Calculated properties

Q: What does PET-OMAD-S+D3(BJ) (machine-learned potential) give for monoclinic CsRbCu$_4$V$_2$S$_8$ [Pm]?
A: The enthalpy of formation is -0.90 eV atom⁻¹.

Q: What does HSE06 hybrid DFT give for CaZn2Ge2 [C2/m] (remark: doubtful: it includes the strain energy of another functional's geometry)?
A: The enthalpy of formation is -0.34 eV atom⁻¹.

Task: estimate the r2SCAN meta-GGA result for rhombohedral BaCaTe$_2$ [R3m].
Answer: enthalpy of formation -1.94 eV atom⁻¹

Task: estimate the MACE-MPA-0 (machine-learned potential) result for monoclinic Rh$_3$Cu$_6$InSn$_2$ [C2/m].
Answer: enthalpy of formation -0.17 eV atom⁻¹

Task: estimate the DFT (PBEsol) result for orthorhombic Ta$_2$FeCoPt$_4$ [Cmmm].
Answer: enthalpy of formation -0.58 eV atom⁻¹

Task: estimate the r2SCAN meta-GGA result for orthorhombic MgAlGaO$_4$ [Imma].
Answer: enthalpy of formation -2.82 eV atom⁻¹

Task: estimate the r2SCAN meta-GGA result for MgCu2S2 [P-3m1].
Answer: enthalpy of formation -0.76 eV atom⁻¹

Task: estimate the HSE06 hybrid DFT result for tetragonal MgFeGa [I4mm] (remark: not the ground state; doubtful).
Answer: enthalpy of formation 0.04 eV atom⁻¹